{"formula": "LiMgAs", "sg": "P4/nmm, #129", "xc": "the relaxation of a second structure type (r2SCAN+rVV10)", "calculated change of the functional's gap to the half-Heusler form [eV]": -0.03, "change of volume to the half-Heusler form [%]": -3.8}
{"formula": "NaMgAs", "sg": "P4/nmm, #129", "xc": "the relaxation of a second structure type (r2SCAN+rVV10)", "calculated change of the functional's gap to the half-Heusler form [eV]": -0.13, "change of volume to the half-Heusler form [%]": 0.0}
{"formula": "NaBeAs", "sg": "P63/mmc", "xc": "the relaxation of a second structure type (r2SCAN+rVV10)", "calculated change of the functional's gap to the half-Heusler form [eV]": 0.35, "change of volume to the half-Heusler form [%]": -12.0}
{"formula": "RbAgTe", "sg": "P63/mmc, #194", "xc": "the relaxation of a second structure type (r2SCAN+rVV10)", "calculated change of the functional's gap to the half-Heusler form [eV]": 0.10, "change of volume to the half-Heusler form [%]": -4.4}
{"formula": "RbGaSn", "sg": "P63/mmc, #194", "xc": "the relaxation of a second structure type (r2SCAN+rVV10)", "calculated change of the functional's gap to the half-Heusler form [eV]": -0.18, "change of volume to the half-Heusler form [%]": -9.0}